{"compound": "α-Al2O3 (surface orientation (0001), no adsorbates)", "system": "ordered monolayer of the phosphonic acid C7H9O3P (R-PO(OH)2 → RPO3H* + H*, R = benzyl, H* on a surface anion), 5.11 molecules/nm², 2 per cell", "method": "rev-vdW-DF2", "remark": "not checked against measurements; protons moved, so the layer isn't quite the equation's product; the molecules pull a cation off the surface, and may etch it", "grafting energy per molecule from the vapour onto the ungrafted surface (favourable when negative) [eV]": -3.42, "area-normalised energy of reaction between the uncoated substrate and the vapour (negative when exothermic) [eV/nm²]": -17.5}
{"compound": "bare Al(111) substrate", "system": "ordered monolayer of the thiol C11H24S (R-SH → RS* + ½ H2, R = undecyl), 4.84 molecules/nm², 1 per cell", "method": "rev-vdW-DF2", "remark": "not checked against measurements; a thicker slab binds a little more weakly", "grafting energy per molecule from the vapour onto the ungrafted surface (favourable when negative) [eV]": -1.99, "area-normalised energy of reaction between the uncoated substrate and the vapour (negative when exothermic) [eV/nm²]": -9.7}
{"compound": "bare RuAl(110) surface", "system": "ordered monolayer of the carboxylic acid C13H23F3O2 (R-COOH → RCOO* + ½ H2, R = 12,12,12-trifluorododecyl), 3.99 molecules/nm², 1 per cell", "method": "optB88-vdW on rev-vdW-DF2 geometries", "remark": "not checked against measurements; r2SCAN+rVV10's magnetism here may be an artefact", "grafting energy per molecule from the vapour onto the ungrafted surface (favourable when negative) [eV]": -2.78}
{"compound": "bare AlN(10-10) surface", "system": "ordered monolayer of the thiol C11H24S (R-SH → RS* + H*, R = undecyl, H* on a surface anion), 4.32 molecules/nm², 2 per cell", "method": "rev-vdW-DF2", "remark": "not checked against measurements", "grafting energy per molecule from the vapour onto the ungrafted surface (favourable when negative) [eV]": -3.81, "area-normalised energy of reaction between the uncoated substrate and the vapour (negative when exothermic) [eV/nm²]": -16.4}
{"compound": "bare Ir(111) substrate", "system": "ordered monolayer of the carboxylic acid C7H6O2 (R-COOH → RCOO* + ½ H2, R = phenyl), 5.24 molecules/nm², 2 per cell", "method": "BEEF-vdW on rev-vdW-DF2 geometries", "remark": "not checked against measurements; a thicker slab probably binds a little more strongly", "grafting energy per molecule from the vapour onto the ungrafted surface (favourable when negative) [eV]": -0.53}
{"compound": "adsorbate-free monoclinic HfO2(001) surface", "system": "ordered monolayer of the phosphonic acid C11H23O3P (R-PO(OH)2 → RPO3H* + H*, R = undec-10-enyl, H* on a surface anion), 3.79 molecules/nm², 1 per cell", "method": "BEEF-vdW on rev-vdW-DF2 geometries", "remark": "not checked against measurements; the surface may rebuild to a lower form; includes a rearrangement of the surface", "grafting energy per molecule from the vapour onto the ungrafted surface (favourable when negative) [eV]": -3.19}
{"compound": "bare Au(111) substrate", "system": "ordered monolayer of the phosphonic acid C4H11O3P (R-PO(OH)2 → RPO3* + H2, R = butyl), 3.43 molecules/nm², 1 per cell", "method": "BEEF-vdW on rev-vdW-DF2 geometries", "remark": "not checked against measurements; without the herringbone reconstruction", "grafting energy per molecule from the vapour onto the ungrafted surface (favourable when negative) [eV]": 1.54, "work function Φ of the uncoated substrate [eV]": 5.35}
{"compound": "clean rutile SnO2 (110) surface", "system": "ordered monolayer of the phosphonic acid C6H7O3P (R-PO(OH)2 → RPO3H* + H*, R = phenyl, H* on a surface anion), 3.11 molecules/nm², 2 per cell", "method": "BEEF-vdW on rev-vdW-DF2 geometries", "remark": "not checked against measurements; sensitive to the slab's thickness; a proton has passed between the heads, so the equation gives their average form", "grafting energy per molecule from the vapour onto the ungrafted surface (favourable when negative) [eV]": -2.93}
{"compound": "bare Rh(111) substrate", "system": "ordered monolayer of the phosphonic acid C6H2F5O3P (R-PO(OH)2 → RPO3H* + ½ H2, R = pentafluorophenyl), 4.02 molecules/nm², 2 per cell", "method": "rev-vdW-DF2", "remark": "not checked against measurements", "grafting energy per molecule from the vapour onto the ungrafted surface (favourable when negative) [eV]": -1.95, "area-normalised energy of reaction between the uncoated substrate and the vapour (negative when exothermic) [eV/nm²]": -7.9, "work function Φ of the uncoated substrate [eV]": 5.45}
{"compound": "bare RuO2(110) surface", "system": "ordered monolayer of the thiol C6H6S (R-SH → RS* + H*, R = phenyl, H* on a surface anion), 5.1 molecules/nm², 2 per cell", "method": "rev-vdW-DF2", "remark": "not checked against measurements; r2SCAN+rVV10's magnetism here may be an artefact; without spin, though the layer may be magnetic", "grafting energy per molecule from the vapour onto the ungrafted surface (favourable when negative) [eV]": -1.95, "area-normalised energy of reaction between the uncoated substrate and the vapour (negative when exothermic) [eV/nm²]": -9.9}
{"compound": "adsorbate-free monoclinic ZrO2(-111) surface", "system": "ordered monolayer of the carboxylic acid C12H22O2 (R-COOH → RCOO* + H*, R = undec-10-enyl, H* on a surface anion), 4.51 molecules/nm², 2 per cell", "method": "r2SCAN+rVV10 on rev-vdW-DF2 geometries", "remark": "not checked against measurements", "grafting energy per molecule from the vapour onto the ungrafted surface (favourable when negative) [eV]": -2.91}
{"compound": "clean rutile TiO2 (110) surface", "system": "ordered monolayer of the thiol C6HF5S (R-SH → RS* + H*, R = pentafluorophenyl, H* on a surface anion), 3.49 molecules/nm², 2 per cell", "method": "r2SCAN+rVV10 on rev-vdW-DF2 geometries", "remark": "not checked against measurements; sensitive to the slab's thickness; not every molecule is bonded to the surface; protons moved, so the layer isn't quite the equation's product", "grafting energy per molecule from the vapour onto the ungrafted surface (favourable when negative) [eV]": -1.21}
{"compound": "bare tetragonal SrTiO3(001), SrO-ended", "system": "ordered monolayer of the sulfonic acid C18H38O3S (R-SO3H → RSO3* + H*, R = octadecyl, H* on a surface anion), 3.3 molecules per nm², 1 per cell", "method": "rev-vdW-DF2", "remark": "not checked against measurements", "grafting energy per molecule from the vapour onto the ungrafted surface (favourable when negative) [eV]": -4.24, "area-normalised energy of reaction between the uncoated substrate and the vapour (negative when exothermic) [eV/nm²]": -14.0}
{"compound": "bare GaN(10-10) surface", "system": "ordered monolayer of the carboxylic acid C8H8O2 (R-COOH → RCOO* + H*, R = benzyl, H* on a surface anion), 3.04 molecules/nm², 1 per cell", "method": "optB88-vdW on rev-vdW-DF2 geometries", "remark": "not checked against measurements", "grafting energy per molecule from the vapour onto the ungrafted surface (favourable when negative) [eV]": -4.14}
{"compound": "bare Co(0001) substrate", "system": "ordered monolayer of the amine C10H6F17N (R-NH2 → RNH2*, R = 1H,1H,2H,2H-perfluorodecyl), 3.81 molecules/nm², 2 per cell", "method": "rev-vdW-DF2", "remark": "not checked against measurements", "grafting energy per molecule from the vapour onto the ungrafted surface (favourable when negative) [eV]": -1.55, "area-normalised energy of reaction between the uncoated substrate and the vapour (negative when exothermic) [eV/nm²]": -5.9, "work function Φ of the uncoated substrate [eV]": 5.23}
{"compound": "bare wurtzite ZnO(10-10)", "system": "ordered monolayer of the carboxylic acid C12H22O2 (R-COOH → RCOO* + H*, R = undec-10-enyl, H* on a surface anion), 4.47 molecules per nm², 3 per cell", "method": "rev-vdW-DF2", "remark": "not checked against measurements", "grafting energy per molecule from the vapour onto the ungrafted surface (favourable when negative) [eV]": -2.76, "area-normalised energy of reaction between the uncoated substrate and the vapour (negative when exothermic) [eV/nm²]": -12.4}
{"compound": "bare MgO(100) surface", "system": "ordered monolayer of the amine C10H6F17N (R-NH2 → RNH2*, R = 1H,1H,2H,2H-perfluorodecyl), 2.84 molecules/nm², 1 per cell", "method": "BEEF-vdW on rev-vdW-DF2 geometries", "remark": "not checked against measurements", "grafting energy per molecule from the vapour onto the ungrafted surface (favourable when negative) [eV]": -1.38}
{"compound": "bare Ni(111) substrate", "system": "ordered monolayer of the alkyne C20H38 (R-C≡CH → RCC* + ½ H2, R = octadecyl), 3.85 molecules/nm², 1 per cell", "method": "BEEF-vdW on rev-vdW-DF2 geometries", "remark": "not checked against measurements", "grafting energy per molecule from the vapour onto the ungrafted surface (favourable when negative) [eV]": -2.52, "work function Φ of the uncoated substrate [eV]": 5.28}
{"compound": "bare CoSi2(111), ending in a Si-Co-Si trilayer", "system": "ordered monolayer of the amine C8H19N (R-NH2 → RNH2*, R = octyl), 4.1 molecules/nm², 2 per cell", "method": "BEEF-vdW on rev-vdW-DF2 geometries", "remark": "not checked against measurements; not every molecule is bonded to the surface", "grafting energy per molecule from the vapour onto the ungrafted surface (favourable when negative) [eV]": -1.01}
{"compound": "bare Nb(110)", "system": "ordered monolayer of the phosphonic acid C4H11O3P (R-PO(OH)2 → RPO3H* + ½ H2, R = butyl), 4.34 molecules per nm², 1 per cell", "method": "optB88-vdW on rev-vdW-DF2 geometries", "remark": "not checked against measurements", "grafting energy per molecule from the vapour onto the ungrafted surface (favourable when negative) [eV]": -3.58}
{"compound": "bare Pt(111)", "system": "ordered monolayer of the carboxylic acid C19H38O2 (R-COOH → RCOO* + ½ H2, R = octadecyl), 4.28 molecules per nm², 2 per cell", "method": "r2SCAN+rVV10 on rev-vdW-DF2 geometries", "remark": "not checked against measurements", "grafting energy per molecule from the vapour onto the ungrafted surface (favourable when negative) [eV]": -1.90, "work function Φ of the uncoated substrate [eV]": 5.84}
{"compound": "bare Ta(110) substrate", "system": "ordered monolayer of the alcohol C8H18O (R-OH → RO* + ½ H2, R = octyl), 5.21 molecules/nm², 2 per cell", "method": "r2SCAN+rVV10 on rev-vdW-DF2 geometries", "remark": "not checked against measurements", "grafting energy per molecule from the vapour onto the ungrafted surface (favourable when negative) [eV]": -2.85, "work function Φ of the uncoated substrate [eV]": 5.00}
{"compound": "clean rutile GeO2 (110) surface", "system": "ordered monolayer of the carboxylic acid C7H6O2 (R-COOH → RCOO* + H*, R = phenyl, H* on a surface anion), 4.2 molecules/nm², 3 per cell", "method": "rev-vdW-DF2", "remark": "not checked against measurements; sensitive to the slab's thickness", "grafting energy per molecule from the vapour onto the ungrafted surface (favourable when negative) [eV]": -2.03, "area-normalised energy of reaction between the uncoated substrate and the vapour (negative when exothermic) [eV/nm²]": -8.5}
{"compound": "bare NiAl(110) surface", "system": "ordered monolayer of the alkyne C14H26 (R-C≡CH → RCC* + ½ H2, R = dodecyl), 4.33 molecules/nm², 1 per cell", "method": "optB88-vdW on rev-vdW-DF2 geometries", "remark": "not checked against measurements", "grafting energy per molecule from the vapour onto the ungrafted surface (favourable when negative) [eV]": -2.48}